In3AlAs4 (P-43m), rhenium substitutional on indium, chemically ordered alloy by r2SCAN+rVV10 → r_min(Re–As), charge state q = +2 2.42 Å, off-centre displacement of the Re atom at charge +2 0.02 Å, r_min(Re–As), charge state q = +1 2.41 Å, off-centre displacement of the Re atom at charge +1 0.02 Å, r_min(Re–As), charge state q = 0 2.41 Å, off-centre displacement of the Re atom at charge 0 0.01 Å